Computed values

According to r²SCAN+rVV10, the band of the antisymmetric C-H stretch of CH3 bonded to Si (2 modes per cell) at the reacting site after the step SiH3CH3(g) → SiH2CH3* + H* (at the two atoms of one dimer (bare Ge and bare Ge)) on Si (001) (2×1 phase, H-capped elsewhere) (supercell cross-section 2.4 nm²) (remark: not checked against measurements; this method's intensities are noisy on Si and Ge, and weak ones by twofold or more; the product may have lower forms) has an IR band intensity per simulation cell (electric field along the surface normal) of 1.4 km/mol.
At the rev-vdW-DF2 level, the band of the umbrella of CH3 bonded to N (2 modes per cell) at the reacting site after the step O-Hf(C5H5)(NMe2)2* → O-HfH(C5H5)(NMe2)* + MeN=CH2 (earlier: HfCp(NMe2)3 binds at O-H and loses NMe2 as HNMe2) on (101)-oriented alpha-cristobalite SiO2 with 4.9 Q3 Si-OH surface sites per nm² (supercell cross-section 1.6 nm²) (remark: not checked against measurements; the product may have lower forms) shows an IR band intensity per simulation cell (electric field along the surface normal) of 0.7 km/mol.